Calculated properties

| Compound | Case | Theory | Remark | Result |
|---|---|---|---|---|
| Si₃Ge(112) [diamond structure (110)] with a ZnSiAs₂(110) overlayer | - | r2SCAN+rVV10 with HSE06 band edges | not checked against measurements | valence offset (film less substrate) -0.33 eV; conduction offset (film less substrate) 0.54 eV |
| P-4m2 AlInAs2(100) [zincblende (110)] on I4/mmm Nd2O2Te(103) | - | r2SCAN+rVV10 with HSE06 band edges | 4f levels left out | valence offset (film less substrate) 0.32 eV; conduction offset (film less substrate) -0.45 eV |
| vertical In2Se3-oct/MoS₂ heterostructure of monolayers | - | r2SCAN+rVV10 with HSE06 band edges | - | electron barrier from the lower sheet into the upper -1.136 eV |
| AgGaTe₂(110) with an AgInTe₂(110) overlayer | - | r2SCAN+rVV10 with dielectric-dependent hybrid r2SCAN band edges | not checked against measurements | valence offset (film less substrate) -0.01 eV; conduction offset (film less substrate) -0.24 eV |
| Sb in place of Si at the interface of Al(001) on Si(001) | 0.42×10¹⁴ per cm² | r²SCAN | an idealized interface; this method failed its lab check | shift of the electron barrier (doped less clean) -0.03 eV |
| crystalline Cr3Mo on amorphous HfO2 with 2 O/nm² between them | - | r²SCAN | a learned potential made the glass | work function of the parted electrode 4.823 eV; unrelaxed work of separation 2.727 J/m² |
| Co(0001)–Ta₂O₅(100) (B-type pentoxide type) interface | - | r2SCAN+rVV10 | this method failed a lab check: a work of adhesion's change between two substrates | work of separation 1.22 J/m²; work of adhesion (at most twice the metal's surface energy) 1.22 J/m²; contact angle 121 degrees |
| Pt(001)–CaF₂(111) (fluorite type) interface | - | r2SCAN+rVV10 | - | spacing 2.43 Å |